Relaxed structures from a DFT study of Mg on Ga's site at the Sb core of the 90° Shockley partial in GaSb (F-43m)

They can include metastable forms and reference structures, such as a clean host or a free molecule. Learned potentials proposed many of the starting structures, and made any amorphous part.

The defect in the dipole's cell (Ga287MgSb288, charge +1), relaxed in r2SCAN:
576
Lattice="21.2393 -21.3152 0.0118 23.7565 21.3152 -0.032 0 0 17.3492" pbc="T T T"
Sb 22.108 -18.206 0.012
Ga 24.586 -17.307 0.012
Sb 16.952 -14.652 0.007
Sb 24.478 -14.649 0.008
Ga 19.462 -13.759 0.012
Ga 26.946 -13.715 0.002
Sb 11.88 -11.088 0.023
Sb 19.434 -11.092 0.008
Sb 26.917 -11.072 -0.001
Ga 21.943 -10.209 0.005
Sb 29.435 -7.556 -0.005
Sb 21.983 -7.546 0.006
Ga 24.491 -6.655 0.002
Ga 31.929 -6.687 0.015
Ga 9.309 -6.616 0.017
Ga 16.982 -6.645 0
Sb 39.224 -4.136 -0.01
Sb 24.619 -3.993 0.001
Sb 31.999 -4.035 0.017
Sb 9.218 -3.949 0.018
Ga 4.152 -3.099 0.018
Ga 19.657 -3.109 0
Ga 27.13 -3.09 -0.008
Sb 20.013 -0.461 -0.001
Ga 1.228 0.451 0.032
Sb 38.298 3.026 -0.02
Sb 22.859 3.102 -0.005
Sb 15.521 3.23 -0.001
Ga 25.383 4.009 -0.007
Ga 40.799 3.994 -0.02
Ga 17.999 4.051 -0.001
Sb 18.071 6.684 0.005
Sb 25.505 6.669 -0.003
Sb 33.078 6.656 0.043
Ga 35.62 7.531 -0.006
Ga 20.557 7.558 -0.004
Ga 28.027 7.551 0
Sb 13.123 10.18 -0.016
Sb 20.582 10.204 0.003
Sb 28.067 10.217 -0.002
Ga 15.611 11.043 0.023
Ga 23.068 11.106 -0.007
Ga 30.581 11.11 0.012
Sb 23.029 13.763 -0.009
Sb 30.558 13.781 -0.004
Ga 18.066 14.548 -0.008
Ga 25.521 14.657 -0.011
Sb 25.412 17.317 -0.018
Ga 20.409 18.177 -0.014
Sb 3.77 -0.442 0.097
Ga 8.596 0.436 0.08
Ga 33.056 3.979 0.056
Sb 15.584 13.678 0.062
Ga 34.501 -3.219 0.22
Ga 14.95 0.669 0.332
Sb 35.046 -0.669 0.825
Ga 12.659 0.66 1.336
Sb 37.683 -0.694 1.948
Sb 13.231 -3.857 2.005
Sb 11.873 3.15 2.026
Sb 30.624 -11.099 2.145
Ga 13.175 -6.548 2.096
Ga 15.858 -3.046 2.141
Sb 31.121 -0.494 2.111
Sb 23.734 -0.445 2.146
Ga 26.287 0.458 2.082
Ga 42.519 0.467 2.143
Ga 7.027 4.057 2.122
Ga 14.289 4.14 2.132
Ga 9.414 7.587 2.101
Sb 18.364 -18.199 2.171
Ga 20.856 -17.297 2.179
Sb 20.737 -14.642 2.176
Sb 28.181 -14.619 2.153
Ga 15.641 -13.803 2.177
Ga 23.231 -13.757 2.173
Sb 15.644 -11.111 2.17
Sb 23.193 -11.099 2.17
Ga 33.125 -10.287 2.16
Ga 10.622 -10.156 2.195
Ga 18.167 -10.212 2.179
Ga 25.684 -10.203 2.171
Sb 33.118 -7.662 2.165
Sb 25.715 -7.55 2.169
Sb 10.637 -7.458 2.181
Sb 18.21 -7.536 2.185
Ga 20.737 -6.66 2.176
Ga 28.21 -6.671 2.16
Sb 5.458 -3.961 2.196
Sb 20.868 -3.995 2.182
Sb 28.31 -4.014 2.161
Ga 38.02 -3.311 2.181
Ga 30.806 -3.151 2.18
Ga 23.395 -3.096 2.165
Ga 7.969 -3.02 2.229
Sb 16.409 -0.429 2.241
Ga 18.902 0.444 2.198
Ga 5.079 0.461 2.248
Sb 4.587 3.105 2.17
Sb 19.152 3.1 2.17
Sb 26.637 3.107 2.151
Ga 36.907 3.836 2.157
Ga 21.649 3.996 2.166
Ga 29.208 3.968 2.153
Sb 29.295 6.647 2.162
Sb 36.873 6.556 2.151
Sb 21.769 6.652 2.166
Sb 14.35 6.751 2.17
Ga 31.829 7.54 2.216
Ga 16.849 7.553 2.174
Ga 24.266 7.559 2.164
Sb 16.855 10.187 2.188
Sb 24.31 10.221 2.165
Sb 31.862 10.228 2.186
Ga 19.338 11.07 2.174
Ga 26.814 11.117 2.164
Sb 19.3 13.715 2.176
Sb 26.792 13.783 2.161
Ga 21.771 14.631 2.162
Ga 29.299 14.688 2.168
Sb 21.659 17.285 2.153
Ga 24.127 18.193 2.15
Sb 23.782 20.853 2.161
Ga 35.602 -6.835 2.284
Sb 34.259 3.007 2.273
Sb 35.573 -4.213 2.386
Sb 7.669 -0.357 2.413
Ga 33.565 0.421 2.672
Sb 12.67 -0.376 3.869
Ga 12.076 -2.974 4.226
Ga 29.875 0.446 4.224
Ga 38.667 0.438 4.208
Ga 10.672 4.102 4.225
Sb 22.112 -18.202 4.348
Ga 24.592 -17.303 4.35
Sb 16.958 -14.655 4.341
Sb 24.47 -14.653 4.343
Ga 19.467 -13.764 4.343
Ga 26.951 -13.767 4.337
Sb 19.439 -11.101 4.341
Sb 26.901 -11.12 4.335
Ga 29.385 -10.252 4.32
Ga 14.389 -10.162 4.328
Ga 21.946 -10.217 4.338
Sb 21.986 -7.556 4.337
Sb 29.382 -7.619 4.329
Sb 14.411 -7.466 4.302
Ga 31.884 -6.847 4.332
Ga 24.489 -6.658 4.334
Sb 31.882 -4.23 4.33
Sb 24.611 -4 4.33
Ga 19.621 -3.088 4.346
Ga 27.117 -3.107 4.325
Sb 27.384 -0.452 4.296
Sb 41.24 -0.469 4.253
Ga 22.538 0.45 4.35
Ga 1.249 0.461 4.332
Sb 15.439 3.1 4.278
Sb 22.87 3.101 4.331
Sb 38.306 3.084 4.313
Sb 8.199 3.226 4.324
Ga 17.927 3.979 4.332
Ga 25.395 4.005 4.32
Ga 40.825 3.998 4.305
Sb 18.039 6.634 4.341
Sb 10.651 6.733 4.256
Sb 25.517 6.671 4.327
Ga 20.53 7.522 4.334
Ga 35.625 7.503 4.331
Ga 13.127 7.594 4.337
Ga 28.039 7.564 4.323
Sb 13.118 10.217 4.341
Sb 20.568 10.175 4.337
Sb 28.09 10.24 4.327
Ga 23.053 11.089 4.334
Ga 30.609 11.161 4.342
Sb 23.018 13.747 4.331
Sb 30.621 13.848 4.331
Ga 25.509 14.643 4.327
Sb 25.391 17.301 4.32
Ga 20.418 18.192 4.318
Sb 11.879 -11.108 4.353
Ga 16.956 -6.611 4.35
Ga 9.391 -6.496 4.359
Sb 39.232 -4.096 4.373
Sb 17.048 -3.936 4.36
Sb 9.415 -3.784 4.359
Ga 4.122 -3.111 4.352
Sb 3.758 -0.452 4.354
Sb 19.988 -0.44 4.418
Ga 15.154 0.429 4.391
Sb 30.434 3.066 4.352
Sb 33.085 6.603 4.403
Ga 15.625 11.016 4.371
Sb 15.611 13.64 4.415
Ga 18.065 14.574 4.355
Ga 34.297 -3.293 4.542
Ga 33.057 3.903 4.454
Ga 8.786 0.66 4.679
Sb 33.782 -0.704 5.111
Ga 11.069 0.647 5.689
Sb 31.123 -0.673 6.264
Sb 37.669 -0.513 6.436
Ga 42.495 0.453 6.422
Sb 11.822 3.136 6.374
Ga 9.424 7.574 6.444
Sb 18.347 -18.208 6.513
Ga 20.844 -17.309 6.517
Sb 20.726 -14.651 6.517
Sb 28.18 -14.611 6.522
Ga 23.223 -13.769 6.515
Ga 15.693 -13.748 6.51
Sb 15.668 -11.074 6.494
Sb 23.181 -11.111 6.511
Sb 30.628 -11.104 6.487
Ga 33.118 -10.255 6.521
Ga 10.623 -10.169 6.522
Ga 18.187 -10.199 6.507
Ga 25.672 -10.222 6.502
Sb 25.693 -7.571 6.505
Sb 33.11 -7.628 6.529
Sb 10.636 -7.471 6.522
Sb 18.227 -7.535 6.502
Ga 20.75 -6.66 6.504
Ga 28.188 -6.714 6.501
Ga 13.17 -6.555 6.492
Sb 28.25 -4.07 6.503
Sb 5.433 -3.989 6.51
Sb 20.879 -4 6.5
Sb 13.219 -3.861 6.478
Ga 30.74 -3.277 6.482
Ga 37.967 -3.18 6.51
Ga 23.405 -3.103 6.501
Ga 7.933 -3.044 6.507
Sb 23.747 -0.454 6.508
Ga 26.251 0.478 6.484
Sb 4.585 3.12 6.509
Sb 19.126 3.088 6.506
Sb 26.616 3.121 6.499
Ga 14.307 4.001 6.463
Ga 21.638 3.979 6.495
Ga 29.168 4.007 6.489
Ga 37.036 3.98 6.524
Ga 7.038 4.069 6.519
Sb 21.762 6.64 6.501
Sb 14.33 6.65 6.486
Sb 29.28 6.673 6.501
Sb 36.942 6.651 6.501
Ga 16.821 7.513 6.513
Ga 24.263 7.544 6.494
Ga 31.817 7.551 6.538
Sb 16.849 10.153 6.536
Sb 24.306 10.206 6.498
Sb 31.858 10.234 6.513
Ga 19.334 11.044 6.506
Ga 26.81 11.099 6.495
Sb 19.309 13.69 6.507
Sb 26.781 13.764 6.492
Ga 21.771 14.637 6.498
Ga 29.284 14.667 6.491
Sb 21.664 17.297 6.491
Ga 24.135 18.205 6.49
Sb 23.804 20.869 6.468
Ga 35.601 -6.811 6.582
Ga 15.813 -3.011 6.552
Sb 7.34 -0.428 6.613
Ga 18.676 0.447 6.579
Ga 4.86 0.46 6.556
Sb 34.514 3.062 6.631
Sb 35.57 -4.181 6.65
Sb 16.074 -0.35 6.734
Ga 35.244 0.489 6.958
Sb 11.066 -0.41 8.203
Ga 30.109 0.454 8.533
Sb 14.444 -7.515 8.639
Ga 11.724 -3.004 8.552
Sb 27.531 -0.454 8.589
Sb 41.386 -0.472 8.625
Ga 38.894 0.42 8.566
Sb 30.466 3.096 8.63
Ga 10.687 4.084 8.559
Sb 10.643 6.712 8.611
Ga 13.132 7.55 8.65
Sb 22.108 -18.204 8.689
Ga 24.587 -17.307 8.688
Sb 16.96 -14.643 8.686
Sb 24.477 -14.649 8.683
Ga 19.468 -13.754 8.688
Ga 26.946 -13.717 8.677
Sb 11.879 -11.098 8.695
Sb 19.435 -11.089 8.684
Sb 26.914 -11.075 8.674
Ga 14.4 -10.195 8.668
Ga 21.944 -10.208 8.68
Ga 29.409 -10.209 8.656
Sb 29.427 -7.563 8.67
Sb 21.98 -7.546 8.681
Ga 24.487 -6.658 8.676
Ga 31.922 -6.701 8.692
Ga 9.309 -6.616 8.689
Ga 16.981 -6.648 8.675
Sb 31.97 -4.05 8.692
Sb 39.211 -4.108 8.656
Sb 17.106 -3.984 8.669
Sb 24.609 -3.996 8.677
Sb 9.219 -3.948 8.692
Ga 4.156 -3.097 8.693
Ga 19.656 -3.111 8.675
Ga 27.118 -3.099 8.669
Sb 20.01 -0.462 8.674
Ga 1.237 0.454 8.704
Ga 22.523 0.453 8.656
Sb 8.262 3.113 8.659
Sb 22.856 3.1 8.669
Sb 38.335 3.05 8.684
Sb 15.52 3.229 8.674
Ga 33.073 3.911 8.743
Ga 17.999 4.049 8.675
Ga 25.379 4.009 8.666
Ga 40.83 4.009 8.666
Sb 33.09 6.61 8.694
Sb 18.071 6.682 8.683
Sb 25.502 6.668 8.669
Ga 35.623 7.517 8.671
Ga 20.558 7.553 8.671
Ga 28.022 7.552 8.671
Sb 13.124 10.178 8.659
Sb 20.585 10.198 8.676
Sb 28.066 10.219 8.67
Ga 15.613 11.036 8.7
Ga 23.069 11.104 8.667
Ga 30.578 11.117 8.677
Sb 15.587 13.672 8.743
Sb 23.032 13.761 8.665
Sb 30.557 13.785 8.666
Ga 18.06 14.565 8.661
Ga 25.524 14.656 8.663
Sb 25.417 17.316 8.656
Ga 20.407 18.177 8.659
Sb 3.777 -0.441 8.771
Ga 8.598 0.436 8.754
Ga 34.475 -3.263 8.865
Ga 14.951 0.668 9.007
Sb 34.995 -0.682 9.372
Ga 12.66 0.66 10.012
Sb 37.629 -0.663 10.619
Sb 13.232 -3.857 10.68
Sb 11.874 3.15 10.7
Sb 28.181 -14.619 10.828
Ga 23.232 -13.757 10.848
Sb 15.644 -11.11 10.846
Sb 23.193 -11.099 10.845
Sb 30.624 -11.1 10.821
Ga 33.126 -10.289 10.835
Ga 25.683 -10.204 10.846
Sb 33.114 -7.665 10.841
Sb 25.712 -7.551 10.844
Ga 28.207 -6.673 10.836
Ga 13.175 -6.547 10.769
Sb 28.304 -4.017 10.836
Ga 38.004 -3.281 10.844
Ga 23.394 -3.097 10.844
Ga 15.859 -3.046 10.817
Sb 31.083 -0.496 10.768
Sb 23.727 -0.445 10.824
Ga 26.275 0.46 10.767
Ga 42.525 0.468 10.805
Sb 4.588 3.105 10.846
Sb 19.153 3.099 10.846
Sb 26.633 3.109 10.821
Ga 21.649 3.994 10.842
Ga 29.202 3.975 10.827
Ga 7.027 4.057 10.797
Ga 14.289 4.14 10.807
Sb 36.874 6.556 10.834
Sb 21.77 6.65 10.842
Sb 29.293 6.653 10.829
Sb 14.351 6.751 10.845
Ga 9.414 7.587 10.776
Ga 24.267 7.558 10.84
Sb 24.311 10.22 10.84
Sb 31.861 10.231 10.84
Ga 19.338 11.07 10.841
Ga 26.815 11.117 10.838
Sb 19.301 13.714 10.837
Sb 26.793 13.782 10.836
Ga 21.772 14.629 10.834
Ga 29.3 14.688 10.841
Sb 21.661 17.284 10.822
Ga 24.129 18.193 10.82
Sb 23.786 20.853 10.826
Sb 18.37 -18.198 10.858
Ga 20.861 -17.296 10.859
Sb 20.738 -14.642 10.853
Ga 15.642 -13.802 10.856
Ga 10.623 -10.155 10.864
Ga 18.167 -10.211 10.855
Sb 10.637 -7.457 10.853
Sb 18.21 -7.536 10.86
Ga 20.737 -6.66 10.852
Sb 5.459 -3.961 10.87
Sb 20.867 -3.995 10.859
Ga 30.798 -3.155 10.866
Ga 7.97 -3.02 10.903
Sb 16.411 -0.429 10.917
Ga 18.904 0.443 10.876
Ga 5.082 0.462 10.924
Ga 36.911 3.836 10.851
Ga 31.828 7.544 10.858
Ga 16.849 7.554 10.851
Sb 16.855 10.188 10.868
Ga 35.594 -6.822 10.951
Sb 34.26 3.001 10.967
Sb 35.561 -4.197 11.051
Sb 7.671 -0.357 11.087
Ga 33.525 0.416 11.269
Sb 12.67 -0.376 12.545
Ga 12.076 -2.974 12.9
Sb 41.25 -0.473 12.904
Ga 38.678 0.417 12.927
Ga 29.884 0.455 12.906
Ga 10.672 4.102 12.9
Sb 10.651 6.733 12.931
Sb 22.114 -18.203 13.026
Ga 24.593 -17.304 13.026
Sb 16.954 -14.659 13.019
Sb 24.469 -14.654 13.018
Ga 19.464 -13.766 13.018
Ga 26.95 -13.768 13.012
Sb 11.88 -11.098 13.026
Sb 19.438 -11.102 13.017
Sb 26.9 -11.121 13.01
Ga 29.384 -10.254 12.995
Ga 14.39 -10.156 13.003
Ga 21.946 -10.217 13.014
Sb 21.988 -7.555 13.013
Sb 29.378 -7.621 13.004
Sb 14.412 -7.461 12.977
Ga 31.879 -6.85 13.009
Ga 24.49 -6.656 13.01
Ga 16.957 -6.608 13.026
Ga 9.391 -6.497 13.032
Sb 31.888 -4.238 13.006
Sb 39.235 -4.11 13.02
Sb 24.617 -3.998 13.007
Sb 17.05 -3.934 13.036
Sb 9.414 -3.785 13.034
Ga 4.121 -3.113 13.026
Ga 19.622 -3.087 13.023
Ga 27.123 -3.103 13.004
Sb 3.757 -0.453 13.027
Sb 27.393 -0.447 12.972
Ga 1.247 0.459 13.003
Ga 22.542 0.45 13.033
Sb 15.44 3.101 12.953
Sb 22.872 3.102 13.007
Sb 30.43 3.081 13.018
Sb 38.286 3.068 13.015
Sb 8.199 3.226 12.999
Ga 17.927 3.98 13.007
Ga 25.398 4.005 12.996
Ga 40.805 3.99 12.986
Sb 18.04 6.634 13.017
Sb 25.52 6.671 13.001
Sb 33.068 6.654 13.048
Ga 20.531 7.524 13.008
Ga 35.621 7.517 13.007
Ga 13.128 7.595 13.012
Ga 28.042 7.565 12.997
Sb 13.117 10.218 13.016
Sb 20.567 10.177 13.008
Sb 28.091 10.24 13.001
Ga 15.62 11.032 13.045
Ga 23.053 11.089 13.008
Ga 30.611 11.156 13.009
Sb 23.018 13.747 13.005
Sb 30.622 13.844 13.002
Ga 18.065 14.567 13.012
Ga 25.508 14.642 13.001
Sb 25.39 17.301 12.993
Ga 20.416 18.189 12.984
Sb 19.992 -0.44 13.097
Ga 15.154 0.429 13.066
Ga 33.029 3.981 13.108
Sb 15.601 13.659 13.091
Ga 34.288 -3.258 13.196
Ga 8.784 0.659 13.355
Sb 33.859 -0.677 13.681
Ga 11.068 0.647 14.365
Sb 31.197 -0.663 14.902
Sb 11.822 3.136 15.049
Sb 37.692 -0.61 15.104
Ga 42.49 0.445 15.091
Ga 14.307 4.002 15.138
Ga 9.424 7.576 15.119
Sb 23.801 20.868 15.138
Sb 18.341 -18.215 15.186
Ga 20.838 -17.312 15.192
Sb 20.725 -14.653 15.192
Sb 28.18 -14.61 15.197
Ga 23.221 -13.769 15.19
Ga 15.689 -13.74 15.184
Sb 15.67 -11.067 15.169
Sb 23.182 -11.11 15.186
Sb 30.629 -11.102 15.162
Ga 33.118 -10.25 15.197
Ga 10.623 -10.164 15.197
Ga 18.189 -10.196 15.182
Ga 25.673 -10.218 15.177
Sb 25.698 -7.567 15.18
Sb 33.113 -7.624 15.204
Sb 10.636 -7.467 15.197
Sb 18.229 -7.532 15.177
Ga 20.752 -6.658 15.18
Ga 28.193 -6.704 15.176
Ga 13.17 -6.552 15.166
Sb 28.27 -4.059 15.179
Sb 5.432 -3.993 15.185
Sb 20.882 -3.998 15.176
Sb 13.219 -3.859 15.153
Ga 30.764 -3.257 15.155
Ga 38.013 -3.221 15.178
Ga 23.409 -3.101 15.178
Ga 7.931 -3.045 15.182
Ga 15.813 -3.009 15.227
Sb 23.76 -0.453 15.188
Ga 4.856 0.458 15.231
Ga 26.271 0.475 15.169
Sb 4.587 3.119 15.185
Sb 19.129 3.089 15.181
Sb 26.619 3.121 15.175
Ga 21.64 3.982 15.171
Ga 29.168 4.009 15.165
Ga 36.945 3.993 15.192
Ga 7.039 4.07 15.194
Sb 21.763 6.644 15.176
Sb 14.33 6.651 15.161
Sb 29.281 6.675 15.177
Sb 36.94 6.666 15.175
Ga 16.819 7.519 15.185
Ga 24.266 7.544 15.17
Ga 31.814 7.563 15.213
Sb 16.846 10.16 15.207
Sb 24.307 10.207 15.174
Sb 31.856 10.243 15.188
Ga 19.333 11.047 15.178
Ga 26.812 11.098 15.171
Sb 19.306 13.69 15.174
Sb 26.78 13.763 15.168
Ga 21.768 14.637 15.171
Ga 29.285 14.66 15.166
Sb 21.659 17.296 15.162
Ga 24.131 18.204 15.162
Ga 35.593 -6.77 15.26
Sb 35.573 -4.141 15.322
Sb 7.336 -0.429 15.288
Ga 18.677 0.447 15.255
Sb 34.391 3.171 15.261
Sb 16.075 -0.349 15.41
Mg 35.261 0.592 15.692
Sb 11.064 -0.41 16.878
Ga 11.723 -3.005 17.227
Ga 30.176 0.45 17.187
Ga 38.901 0.387 17.201
Ga 10.687 4.084 17.233
Ga 14.402 -10.19 17.343
Ga 29.411 -10.203 17.33
Sb 14.445 -7.51 17.314
Sb 17.106 -3.982 17.343
Sb 27.575 -0.45 17.267
Sb 41.399 -0.473 17.307
Ga 22.527 0.453 17.33
Sb 8.263 3.113 17.334
Sb 30.472 3.103 17.306
Sb 10.643 6.713 17.286
Ga 13.131 7.551 17.325
